{"compound": "rhombohedral MoLuN2", "space_group": "R-3m, rhombohedral", "method": "PET-OMAD-S (machine-learned potential)", "lowest optical phonon at the zone centre (negative if imaginary) [cm⁻¹]": 135.9}
{"compound": "hexagonal InZr4MgC2", "space_group": "P-6m2, hexagonal", "method": "PET-OMat-S (machine-learned potential)", "lowest optical phonon at the zone centre (negative if imaginary) [cm⁻¹]": 44.30}
{"compound": "InAl2", "space_group": "P-3m1", "system": "-2% biaxial strain in the (0001) plane", "method": "DFT-r2SCAN", "lowest optical phonon at the zone centre (negative if imaginary) [cm⁻¹]": 43.85}
{"compound": "orthorhombic Pt5W", "space_group": "Amm2, orthorhombic", "method": "PET-OMat-S (machine-learned potential)", "lowest optical phonon at the zone centre (negative if imaginary) [cm⁻¹]": 51.64}
{"compound": "Fe6MnGe", "space_group": "P4/mmm", "method": "PET-OMat-S (machine-learned potential)", "lowest optical phonon at the zone centre (negative if imaginary) [cm⁻¹]": 123.0}
{"compound": "hexagonal Ga6Al2Sc", "space_group": "P6/mmm, hexagonal", "method": "MACE-MPA-0 (machine-learned potential)", "remark": "doubtful: it relaxed to a cell whose proportions differ from the given one's by over 8%", "lowest optical phonon at the zone centre (negative if imaginary) [cm⁻¹]": -54.44}
{"compound": "trigonal MgHg2SSe2", "space_group": "P-3m1, trigonal", "method": "DFT-PBEsol", "lowest optical phonon at the zone centre (negative if imaginary) [cm⁻¹]": -75.96}
{"compound": "tetragonal Cu8W", "space_group": "I4/mmm, tetragonal", "method": "DFT-PBEsol", "lowest optical phonon at the zone centre (negative if imaginary) [cm⁻¹]": 112.8}
{"compound": "hexagonal PdNaCsSi2", "space_group": "P-6m2, hexagonal", "method": "DFT-PBEsol", "lowest optical phonon at the zone centre (negative if imaginary) [cm⁻¹]": 35.02}
{"compound": "SrPd3Ge", "space_group": "Imma", "method": "DFT-PBEsol", "lowest optical phonon at the zone centre (negative if imaginary) [cm⁻¹]": 48.47}
{"compound": "tetragonal AgRaSF", "space_group": "P4/nmm, tetragonal", "method": "DFT-PBEsol", "lowest optical phonon at the zone centre (negative if imaginary) [cm⁻¹]": 46.98}
{"compound": "tetragonal BiTi2Sc2Sb", "space_group": "I4mm, tetragonal", "method": "DFT-PBEsol", "lowest optical phonon at the zone centre (negative if imaginary) [cm⁻¹]": 81.82}
{"compound": "monoclinic Co6Rh", "space_group": "C2/m, monoclinic", "method": "PET-OMat-S (machine-learned potential)", "lowest optical phonon at the zone centre (negative if imaginary) [cm⁻¹]": 114.1}